With DFT-r2SCAN, we obtain for Ga5AlN2As4 [Cm] a distance from arsenic to the closest atom in its first coordination shell of 2.376 Å and a longest As bond length in the first coordination shell of 2.524 Å.
Calculations on trigonal Al2H2FBr3 [P3m1] with HSE06+D3 yield a calculated direct band gap of 3.631 eV.
Calculations on rhombohedral PtZr2S3Se3 [R3] with r²SCAN+D3(BJ) yield a cell volume per atom of 23.0 A^3/atom.
With DFT-PBEsol, we obtain for monoclinic IrNi5 [C2/m] (+0.8% strain applied along the [001] axis) a cell volume per atom of 11.1 A^3/atom.
With DFT-PBEsol, we obtain for orthorhombic MgNb3Ir2NiIn2 [Amm2] a formation energy from the elements of -0.25 eV per atom.
With DFT-r2SCAN, we obtain for orthorhombic URuB4 [Cmmm] a longest U bond length in the first coordination shell of 3.120 Å.
Calculations on rhombohedral Pb2Mg2S3Se [R3m] with DFT-HSE06 yield a calculated direct band gap of 1.836 eV.
Calculations on rhombohedral C6H18Cr2N12 [R-3] (P = 4 GPa) with DFT (LDA) yield a highest spin moment of any atom of 2.897 μ_B.
Calculations on tetragonal Rb2LiAuH6 [I4/mmm] (+1% strain applied along the [100] axis) with DFT-PBEsol (remark: doubtful) yield a hole effective mass (harmonic mean over directions) of 0.766 mₑ.
Calculations on rhombohedral NiIn2SnO6 [R3] with DFT-r2SCAN yield a magnetization M of 0.20 Bohr magnetons per atom.
Calculations on orthorhombic TiTaCo2Al4 [Pmm2] with PET-OMat-S (machine-learned potential) yield a polycrystalline shear modulus in the Voigt-Reuss-Hill approximation of 57.26 GPa, a Young's modulus E in the Hill approximation of 151.1 GPa, a Hill-averaged Poisson ratio of 0.319, a longitudinal sound velocity vl (polycrystalline) of 5.726 km/s, a vt (polycrystal) of 2.950 km/s and a Debye temperature from elastic constants of 404.8 K.
With SCAN, we obtain for hexagonal Ta4Pt3 [P6/mmm] a near-Fermi-level density of states (DOS, window half-width ≈ 0.2 eV) of 0.533 states/eV per atom.
With DFT-PBEsol, we obtain for orthorhombic PbSnHgSe3 [Imm2] a near-Fermi-level density of states (DOS, window half-width ≈ 0.2 eV) of 0.238 states/eV per atom.
Calculations on orthorhombic WRu6Ti5 [Cmmm] with DFT (LDA) (remark: doubtful: it includes the strain energy of another functional's geometry) yield a formation energy from the elements of -0.56 eV per atom.
With rev-vdW-DF2, we obtain for orthorhombic POCl3 [Pmn21] (P = 4.5 GPa) a median of the optical transition energies of 9.517 eV.
With PET-MAD-S 1.6 (machine-learned potential), we obtain for monoclinic Ni4CuAgIn6 [P2/m] (+0.8% strain applied along the [100] axis) a total energy per atom referenced to zero strain of 0.425 meV/atom and a uniaxial stress (+ tensile, − compressive) of 0.927 GPa.
With rev-vdW-DF2, we obtain for monoclinic Bi3SbSeTe5 [Pm] (under biaxial strain of +0.5% in the (001) plane) a cell volume per atom of 33.5 A^3/atom.
With DD-RSH-CAM, we obtain for rhombohedral cesium hexafluoroosmate(V) [R-3m] (-0.5% strain applied along the [1-100] axis) a magnetization M of 0.38 Bohr magnetons per atom.
Calculations on orthorhombic La3Rh2CdGa2 [Amm2] with DFT (LDA) yield a cell volume per atom of 22.3 A^3/atom.
Calculations on tetragonal MnPt3Ni4 [P4/mmm] with DFT-PBEsol (remark: not the ground state) yield a magnetization M of 0.82 Bohr magnetons per atom.
With PET-OMAD-S (machine-learned potential), we obtain for tetragonal Hg4ZnSeTe4 [I-4m2] a c44 of 19.78 GPa, a Hill-averaged Poisson ratio of 0.359, a longitudinal sound velocity vl (polycrystalline) of 2.860 km/s, a vt (polycrystal) of 1.341 km/s and a Debye temperature from elastic constants of 141.4 K.
Calculations on rhombohedral potassium hexafluoroiodate [R-3m] with DFT (LDA) yield a calculated E_gap of 3.64 eV.
With DFT-HSE06, we obtain for monoclinic GeCu2O4 [C2/c] (under biaxial strain of -0.5% in the (110) plane) a lattice parameter a of 5.563 Å, a unit-cell parameter c of 9.837 Å, a mass density of 5.755 g/cm^3, an average nearest-neighbor distance ⟨dNN⟩ of 1.814 Å, a distance from copper to the closest atom in its first coordination shell of 1.936 Å and a longest Cu bond length in the first coordination shell of 1.946 Å.
Calculations on PtN2 [Pa-3] (-1% biaxial strain in the (111) plane) with DFT-r2SCAN yield a hole effective mass (harmonic mean over directions) of 0.272 mₑ, a total energy per atom referenced to zero strain of 3.244 meV/atom and a mean biaxial stress (tension positive) of -5.635 GPa.